First-principles data

## P₂SiZr [Pm], Si-site Sn, 25% Sn-doped
DFT (LDA) results
near-Fermi-level density of states (DOS, window half-width ≈ 0.4 eV): 0.102 states/eV per atom

## MnP₂Ti₆ [P31m]
DFT-HSE06 results
remark: doubtful: the cell's symmetry or starting geometry may have kept it from a lower structure
near-Fermi-level density of states (DOS, window half-width ≈ 0.4 eV): 0.723 states/eV per atom

## AsAu₃Mg₄ [R3̄m], Au-site Cd (14-fold site), substitution level 1/12
AM05 results
near-Fermi-level density of states (DOS, window half-width ≈ 0.4 eV): 0.283 states/eV per atom

## Ni₄PdS₈ [F4̄3m]
TASK results
near-Fermi-level density of states (DOS, window half-width ≈ 0.4 eV): 0.445 states/eV per atom

## NbPdTa [P4/nmm], neutral vacancy on the Ta sublattice, cell size N_atoms = 24
r2SCAN+SOC results
near-Fermi-level density of states (DOS, window half-width ≈ 0.4 eV): 0.764 states/eV per atom

## MnPd6Al [P4/mmm], neutral Mn-on-Pd antisite (next to 4 Mn and 8 Pd), 32-atom cell
r2SCAN+rVV10 results
near-Fermi-level density of states (DOS, window half-width ≈ 0.4 eV): 0.650 states/eV per atom
near-EF spin polarization: 1.81 %
net spin magnetic moment per cell: 22.75 μ_B
max. atomic spin moment ms: 4.212 μ_B

## CoNi₂Pt [I4̄m2], neutral interstitial N, cell size N_atoms = 32
DFT-r2SCAN results
remark: doubtful
near-Fermi-level density of states (DOS, window half-width ≈ 0.4 eV): 0.945 states/eV per atom
net spin magnetic moment per cell: 29.86 μ_B

## BS₃Y₄ [Cmmm]
DFT-HSE06 results
near-Fermi-level density of states (DOS, window half-width ≈ 0.4 eV): 0.214 states/eV per atom
modulus of rigidity (Hill average): 64.92 GPa
modulus of elasticity (Hill average): 157.2 GPa
frequency of the highest optical mode at Γ in the computed cell: 462.5 cm⁻¹
isotropic Poisson ratio (VRH): 0.211
longitudinal wave velocity of the polycrystalline aggregate: 6.191 km s⁻¹

## Ge₂PSc₆Te₃ [C2/m]
DFT-HSE06 results
near-Fermi-level density of states (DOS, window half-width ≈ 0.4 eV): 0.216 states/eV per atom

## BaBi₂Pd₄ [P4₂/mnm], Bi-site Pb, substitution level 1/8
r2SCAN+rVV10+SOC results
near-Fermi-level density of states (DOS, window half-width ≈ 0.4 eV): 0.536 states/eV per atom

## Co₂PtTi [P4/mmm], neutral Co-on-Pt antisite defect, cell size N_atoms = 32
DFT (LDA) results
near-Fermi-level density of states (DOS, window half-width ≈ 0.4 eV): 1.172 states/eV per atom
net spin magnetic moment per cell: 0.003 μ_B
max. atomic spin moment ms: 0.000 μ_B

## Y8Pt3PSe4 [R-3m]
DFT-HSE06 results
near-Fermi-level density of states (DOS, window half-width ≈ 0.4 eV): 0.537 states/eV per atom

## Sc3As2Se [C2/m], Sn substituting for As, 1 in 10
MS0 results
near-Fermi-level density of states (DOS, window half-width ≈ 0.4 eV): 0.273 states/eV per atom

## Ca₂FeO₆W [R3], W-site Mo, substitution level 1/4
SOGGA results
remark: doubtful
near-Fermi-level density of states (DOS, window half-width ≈ 0.4 eV): 0.248 states/eV per atom
near-EF spin polarization: -96.08 %
net spin magnetic moment per cell: 16 μ_B
max. atomic spin moment ms: 3.713 μ_B

## ZrMn4In [F-43m]
DFT-PBEsol results
near-Fermi-level density of states (DOS, window half-width ≈ 0.4 eV): 1.269 states/eV per atom
near-EF spin polarization: 28.19 %
max. atomic spin moment ms: 0.583 μ_B

## In₄S₂Se₃ [C2/m], Se-site Sb (5-fold site), 16.7% Sb-doped
optB86b-vdW results
near-Fermi-level density of states (DOS, window half-width ≈ 0.4 eV): 0.237 states/eV per atom

## MoSe₄V [Pmma]
DFT (LDA) results
near-Fermi-level density of states (DOS, window half-width ≈ 0.4 eV): 0.630 states/eV per atom
max. atomic spin moment ms: 0.000 μ_B

## Ge₂Ir₃Sc₃Si [P31m], Ir-site Pt, substitution level 1/9
HSE03+SOC results
near-Fermi-level density of states (DOS, window half-width ≈ 0.4 eV): 0.269 states/eV per atom

## Be₁₇Hf₂ [R3̄m]
rVV10 results
near-Fermi-level density of states (DOS, window half-width ≈ 0.4 eV): 0.157 states/eV per atom

## Mg6Sn5Bi [C2/m], neutral Sn interstitial, 24-atom cell
DFT-PBEsol results
near-Fermi-level density of states (DOS, window half-width ≈ 0.4 eV): 0.410 states/eV per atom

## O₄TaZr [P1̄]
BEEF-vdW results
near-Fermi-level density of states (DOS, window half-width ≈ 0.4 eV): 0.487 states/eV per atom

## Hf2FeSi2 [C2/m], neutral Hf vacancy (10-fold site), 30-atom cell
DFT-PBEsol results
near-Fermi-level density of states (DOS, window half-width ≈ 0.4 eV): 0.619 states/eV per atom

## TaIrCo [P63/mmc], Nb substituting for Ta, 25% Nb
WC results
near-Fermi-level density of states (DOS, window half-width ≈ 0.4 eV): 0.693 states/eV per atom

## CoNi₇ [Fm3̄m]
DFT (LDA) results
near-Fermi-level density of states (DOS, window half-width ≈ 0.4 eV): 1.424 states/eV per atom
near-EF spin polarization: -64.88 %
max. atomic spin moment ms: 1.658 μ_B

## LuCu2O4 [I41/a], neutral Cu-on-Lu antisite, 28-atom cell
DFT-r2SCAN results
remark: doubtful
near-Fermi-level density of states (DOS, window half-width ≈ 0.4 eV): 0.265 states/eV per atom
near-EF spin polarization: -5.45 %

## Pd₂₅Ta₉Zn₂ [C2], dopants far apart
DFT-r2SCAN results
near-Fermi-level density of states (DOS, window half-width ≈ 0.4 eV): 0.426 states/eV per atom
E_int of the pair (< 0 for attraction): 0.429 eV

## diniobium carbide [P3̄m1], Nb-site Sr, substitution level 1/18
r2SCAN-L results
near-Fermi-level density of states (DOS, window half-width ≈ 0.4 eV): 0.546 states/eV per atom

## Pt6AuSn [P4/mmm]
MS1 results
near-Fermi-level density of states (DOS, window half-width ≈ 0.4 eV): 0.875 states/eV per atom

## TmC3O6H3 [R3m]
DFT-PBEsol results
near-Fermi-level density of states (DOS, window half-width ≈ 0.4 eV): 0.412 states/eV per atom
near-EF spin polarization: -91.09 %
max. atomic spin moment ms: 1.804 μ_B

## TiIr2Al [I4/mmm], Ru substituting for Ir, 1 in 16
r2SCAN+SOC results
near-Fermi-level density of states (DOS, window half-width ≈ 0.4 eV): 0.262 states/eV per atom

## CuGe₂Ni₅ [Pbam]
r2SCAN+SOC results
near-Fermi-level density of states (DOS, window half-width ≈ 0.4 eV): 0.494 states/eV per atom

## Ag₃Cu₃Sc₄ [Amm2]
SG4 results
near-Fermi-level density of states (DOS, window half-width ≈ 0.4 eV): 0.674 states/eV per atom
Sc₂Ag₃–Sc₂Cu₃ mixing energy (I4/mmm endmembers as reference): 24.87 meV per atom